Within transition-state theory on r2SCAN+rVV10, tricarbonyl(cycloheptatriene)molybdenum adsorbed on a full inhibitor layer of acetic acid (bound by AcOH + OH* → C2H3O2* + H2O; 5.4 per nm²) on amorphous Al2O3 with 7.2 OH per 100 Å² of surface (1.11 nm² surface unit cell, gas-phase pressure of 10 Pa) (remark: not checked against measurements; one patch of a glass that a learned potential made; the reference layer relaxed to a lower form; the slab has a lower form; with estimated vibrations) is found to have a log₁₀ of the equilibrium fractional surface coverage of the undissociated molecule at 250 °C, reactions excluded of -7.8. The initial uptake of MoCl5 after the inhibitor butylphosphonic acid (100 Pa; a layer with a one-molecule gap in each cell wherever it stays) on bare Cu(111) surface relative to amorphous SiO2 with 4.1 OH nm⁻² (precursor pressure of 10 Pa) was studied in transition-state theory on r2SCAN+rVV10 (no better than guessing on published processes) (remark: this method missed its lab check on sticking probabilities; first steps on ideal surfaces, not a film's selectivity; one patch of a glass that a learned potential made; the slab has a lower form; this approach missed its lab check on selectivity; uptake on Cu(111) is rough), where its log10 of the ratio of the uptake rate on Cu(111) to that on SiO2 at 250 °C equals -3.2. Within DFT-r2SCAN, Li migration by the interstitial mechanism in CuAu-I ordered InGaAs2 (P-4m2) (an ordered alloy, path: the lowest for long-range travel within one plane, charge +1) (remark: a rival form or path lies close; not checked against measurements) is found to have an activation volume for migration (positive when the barrier increases with pressure) of 2.2 Å^3, a slope of migration energy vs. tensile biaxial strain in the (001) plane of -11 meV/%, a lowest slope of migration energy versus tensile strain among orientations, uniaxial stress along [100] (tetragonal axes) of -7 meV/% and an upper limit over orientations of the change in hopping barrier per unit tensile strain, uniaxially stressed along [100] of the tetragonal cell of -3 meV/%. Within G0W0 from r2SCAN + r2SCAN+rVV10 relaxation energies, Bi substituting for Mo (Bi_Mo) in 2H-MoS2 (remark: spin-orbit coupling matters here, and is left out; a charge may not be stable; not converged with the cell's size; not checked against measurements) is found to have a (-/2-) charge transition level above the VBM of 1.15 eV. Within HSE06-D3(BJ) on r2SCAN+rVV10 geometries, a parallel bilayer of GaS on H-MoTe2 sliding from AbA BccB to AbA CaaC stacking (sites lettered from the bottom, anions in capitals, strained to a common lattice) (remark: not checked against measurements) is found to have a Δ(V_vac,top − V_vac,bottom) of 46.3 mV and a 2D switchable OOP polarization (half the absolute change in dipole moment per area) of 0.205 pC/m. A Sn–N defect pair (Sn_Si–N_Si) in diamond cubic Si (ground-state configuration in each charge state) was studied in DFT-HSE06, where its relaxation volume of the defect with charge -1, electron chemical potential at the VBM equals -13.5 Å^3, its trace of the relaxation volume tensor for q = -1, EF at the CBM equals -10.7 Å^3, its rate of change of the formation energy with equibiaxial tensile strain in (001), charge -1, Fermi level at the top of the valence band equals 104 meV/%, its strain derivative of the defect formation energy for uniaxial stress along [110] (tensile strain positive), charge state -1, EF at the VBM, minimum over defect orientations equals -17 meV/% and its formation energy change per unit tensile strain under [110] uniaxial stress, highest value over orientations, q = -1, EF at the valence band maximum equals 114 meV/%. B at the Σ3 (111)[1-10] symmetric tilt grain boundary in bcc W (interstitial, 2.87 solute atoms per nm²) was studied in PBEsol with spin–orbit coupling + Landauer transport (remark: the same calculation in r2SCAN missed its lab check on pure metals' clean boundaries; may not be converged), where its change in specific resistance relative to the clean grain boundary equals -0.090 fΩ m², its area-specific resistance equals 1.36 fΩ m², its mean electron reflection probability equals 51.8 % and its Landauer conductance per unit area equals 0.3819 ×10¹⁵ S/m². Within DFT-PBEsol, the band of the O-H stretch of weakly hydrogen-bonded OH bonded to Si (the lower in wavenumber of 2 such; one mode per cell) at the reacting site before the step O-HfCl3* + NH3 → O-HfCl2(NH2)* + HCl (earlier: HfCl4 binds at O-H and loses Cl as HCl) on α-cristobalite SiO2(101) with 4.9 single silanols per nm² (1.6 nm² cell) (remark: not checked against measurements) is found to have an IIR per cell (E ⊥ surface) of 140 km/mol. Within LC-ωPBE-D3(BJ)/SMD//B3LYP-D4, Si nitride Si-N bond cleavage by H3PO4 + H3O⁺ (Si(NHSiH3)3-NH2 cluster, water as solvent) (3 additional explicit water molecules, 1 M preassociated etchant, associative pathway) (remark: this method missed its lab check; the change with temperature is unreliable; ωB97M-V's Si-N barriers are far below those from measured etch rates) is found to have a log10 of the reaction rate per bond in 1/s from the Eyring equation at 80 °C with the preassociated etchant complex at 1 M of 10.2 and a log10 of the reaction rate per bond in 1/s from the Eyring equation at 160 °C with the preassociated etchant complex at 1 M of 11.0. the gas-phase dissociation FeCp(CO)2⁺ → FeCp(CO)⁺ + CO was studied in ωB97M-V//ωB97X-D3(BJ) (remark: not checked against measurements; a ground state's spin is unsure), where its ΔE of dissociation at 0 K equals 1.29 eV. An inhibitor layer of 1-hexene (bound by BuCHCH2 → C6H11* + ½ H2) on clean Cu(111) (lateral cell area: 1.48 nm²) was studied in RPBE//r2SCAN+rVV10 (remark: r2SCAN+rVV10 missed its lab check on layers' densities and losses; the full layer is unfavourable at 200 °C and 100 Pa), where its coverage-dependent reaction energy per added molecule (2 to 2.7 molecules per nm²) equals 1.31 eV and its coverage-dependent reaction energy per added molecule (2.7 to 3.4 molecules per nm²) equals 2.57 eV. an isolated pair of neutral Mg and Sn atoms (lowest electronic state found) was studied in scalar-relativistic r2SCAN, where its energy of the HOMO with the atoms 0.2 Å apart equals -2.83 eV, its energy of the HOMO with the atoms 0.25 Å apart equals -3.30 eV, its energy of the HOMO with the atoms 0.3 Å apart equals -4.55 eV, its energy of the HOMO with the atoms 0.35 Å apart equals -6.72 eV, its energy of the HOMO with the atoms 0.4 Å apart equals -6.57 eV and its energy of the HOMO with the atoms 0.45 Å apart equals -6.00 eV. Within r2SCAN on r2SCAN+rVV10 geometries, the reaction Si-O + H2O → Si-OH + H-O of one molecule with one Si-O bond in amorphous La2Si2O7 (at one 1.61 Å bond picked for a low transition state, with the attacked Si bonded to 4 O, and the leaving O to 1 Si and 2 La at angles of 115° and 144° to the bond) (remark: barely checked against measurements; a learned potential made the glass; other bonds change too; probably about 0.2 eV too low, to judge by coupled cluster on molecules; the search is unsure in glasses with a metal; the highest of 2 saddles; includes the molecule's move from another atom, where it may react more easily; the attacked bond doesn't fully break) is found to have an activation barrier ΔE‡ referenced to the molecule's most stable precursor state at the bond of 0.50 eV. Within optB88-vdW//rev-vdW-DF2, Si-terminated PtSi(011) slab (axes b < a < c) carrying adsorbed SiF3N(CH3)2 (remark: the same calculation in rev-vdW-DF2 missed its lab check) is found to have an energy of adsorption (negative = exothermic) of -0.89 eV and an E_form relative to CH4, NH3, SiH4, HF and H2 gases of -3.67 eV. H_i near the Si3N4/GaN interface, both polar faces of GaN (0.2 Å into the amorphous Si3N4 from interface 2, the N face, (000-1), of GaN against Si3N4, bonded to 1 N at charge +1, bonded to 1 N at charge -1, Fermi level at the VBM of GaN, against H2 molecules) was studied in DFT-HSE06 (remark: one site in one model; not checked against measurements), where its E^f (q = +1) equals -3.28 eV. Within dielectric-dependent range-separated hybrid r2SCAN, F on Se's site in free-standing monolayer MoSSe (Janus 2H) is found to have a highest accessible stable charge state q of 1 e and a most negative stable charge state of -1 e.